We ran DFT (PBE) on orthorhombic NbWSi4 [Amm2, No. 38] ((010) in-plane biaxial strain of +1.5%) and found that its lattice parameter along the a axis is 4.200 angstrom, its b lattice parameter is 3.245 angstrom, its c lattice constant is 12.95 angstrom, its D_calc is 7.321 g/cc, its mean nearest-neighbour (NN) spacing is 2.646 angstrom and its minimum distance from Nb to its nearest neighbors is 2.705 angstrom. We ran DFT-LDA on rhombohedral ordered Si0.5Ge0.5 [R-3m, No. 166] and found that its lattice parameter along the a axis is 3.901 angstrom, its c lattice constant is 19.07 angstrom, its D_calc is 3.993 g/cc, its mean nearest-neighbour (NN) spacing is 2.360 angstrom and its min. NN distance for Si is 2.332 angstrom. We ran DFT (PBE) on trigonal Be8NbCr3 [P3m1, No. 156] and found that its lattice parameter along the a axis is 4.318 angstrom and its c lattice constant is 7.081 angstrom. When monoclinic ordered Hf0.5Ti0.5O2 [P2_1/c, No. 14] is calculated with DFT (PBE), the lattice parameter along the a axis is 5.665 angstrom, the b lattice parameter is 4.785 angstrom, the c lattice constant is 5.681 angstrom, the D_calc is 6.828 g/cc, the mean nearest-neighbour (NN) spacing is 1.989 angstrom and the ∠(a, c) of the conventional cell is 113.5 degrees. In the lab, Hf0.5Ti0.5O2 (Pbcn) shows a density of 7.21 g/cm³. When tetragonal GdOs4Sn6 [I-42m, No. 121] is calculated with PBE+U, the lattice parameter along the a axis is 6.935 angstrom and the c lattice constant is 9.994 angstrom. When 1T-hafnium disulfide [P-3m1, No. 164] is calculated with PBE+D3(BJ), the lattice parameter along the a axis is 3.605 angstrom, the c lattice constant is 5.746 angstrom, the D_calc is 6.229 g/cc, the mean nearest-neighbour (NN) spacing is 2.541 angstrom, the minimum distance from S to its nearest neighbors is 2.541 angstrom and the first-shell S bond distance (max.) is 2.541 angstrom. When it is measured, a = 3.632 Å (CdI2 type) and the density is 6.18 g/cm³ (pycnometry). We ran DFT (PBEsol) on orthorhombic Fe3Rh4In [Pmmm, No. 47] and found that its lattice parameter along the a axis is 3.037 angstrom, its b lattice parameter is 4.275 angstrom, its c lattice constant is 8.532 angstrom, its D_calc is 10.40 g/cc and its mean nearest-neighbour (NN) spacing is 2.564 angstrom. When YLuO3 [P3m1] (+2.4% uniaxial strain along [0001]) is calculated with DFT (PBEsol), the lattice parameter along the a axis is 3.563 angstrom, the c lattice constant is 5.853 angstrom, the D_calc is 8.048 g/cc, the mean nearest-neighbour (NN) spacing is 2.220 angstrom, the minimum distance from Y to its nearest neighbors is 2.173 angstrom and the first-shell Y bond distance (max.) is 2.503 angstrom. When WN [P63/mmc] is calculated with DFT (PBEsol), the lattice parameter along the a axis is 2.835 angstrom, the c lattice constant is 11.51 angstrom, the D_calc is 16.40 g/cc, the mean nearest-neighbour (NN) spacing is 2.162 angstrom, the minimum distance from W to its nearest neighbors is 2.144 angstrom and the first-shell W bond distance (max.) is 2.216 angstrom. In the lab, WN (phase not stated) shows a density of 15940 kg/m³. When Nb4VSe8 [P63/mmc] (at 2 GPa) is calculated with r2SCAN meta-GGA, the lattice parameter along the a axis is 6.927 angstrom, the c lattice constant is 12.66 angstrom, the D_calc is 6.655 g/cc, the mean nearest-neighbour (NN) spacing is 2.547 angstrom, the minimum distance from Se to its nearest neighbors is 2.526 angstrom and the first-shell Se bond distance (max.) is 2.618 angstrom. Measurements on Nb4VSe8 (Co1/4NbSe2 type, P63/mmc) at ambient pressure find c = 12.66 Å (powder). We ran PBE+D3(BJ) on monoclinic Mo3ReS5Se3 [Cm, No. 8] ((100) in-plane biaxial strain of -2.4%) and found that its lattice parameter along the a axis is 25.52 angstrom, its b lattice parameter is 3.097 angstrom, its c lattice constant is 5.381 angstrom, its D_calc is 6.960 g/cc, its mean nearest-neighbour (NN) spacing is 2.417 angstrom and its minimum distance from Mo to its nearest neighbors is 2.382 angstrom. When trigonal NbMoS2Se2 [P3m1, No. 156] is calculated with PBE+D3(BJ), the lattice parameter along the a axis is 3.286 angstrom, the c lattice constant is 12.30 angstrom, the D_calc is 5.928 g/cc, the mean nearest-neighbour (NN) spacing is 2.475 angstrom, the minimum distance from Se to its nearest neighbors is 2.539 angstrom and the first-shell Se bond distance (max.) is 2.584 angstrom. When CdSnSbBi [Pmm2] is calculated with rev-vdW-DF2, the lattice parameter along the a axis is 4.462 angstrom, the b lattice parameter is 5.561 angstrom, the c lattice constant is 4.612 angstrom, the D_calc is 8.153 g/cc, the mean nearest-neighbour (NN) spacing is 3.053 angstrom and the minimum distance from Sn to its nearest neighbors is 3.008 angstrom. We ran PBE+U on orthorhombic SrGd2Rh8B6 [Fmmm, No. 69] and found that its lattice parameter along the a axis is 5.537 angstrom, its b lattice parameter is 9.823 angstrom and its c lattice constant is 17.25 angstrom. We ran PBE+D3(BJ) on trigonal ordered MoS1.75Se0.25 [P3m1, No. 156] ((0001) in-plane biaxial strain of -4.5%) and found that its lattice parameter along the a axis is 3.021 angstrom, its c lattice constant is 24.71 angstrom, its D_calc is 5.842 g/cc, its mean nearest-neighbour (NN) spacing is 2.383 angstrom, its minimum distance from S to its nearest neighbors is 2.366 angstrom and its first-shell S bond distance (max.) is 2.375 angstrom. When merenskyite (palladium ditelluride) ((0001) in-plane biaxial strain of +2.4%) is calculated with DFT (PBEsol), the lattice parameter along the a axis is 4.136 angstrom, the c lattice constant is 4.929 angstrom, the D_calc is 8.223 g/cc, the mean nearest-neighbour (NN) spacing is 2.719 angstrom, the minimum distance from Pd to its nearest neighbors is 2.719 angstrom and the first-shell Pd bond distance (max.) is 2.719 angstrom. Experimentally, unstrained PdTe2 (Cd(OH)2 (C6) type, P-3m1) has a density of 8.3 g/cm³ (single crystal, X-ray density). Experimentally, unstrained PdTe2 (merenskyite, P-3m1) has a = 4.037, c = 5.132 Å.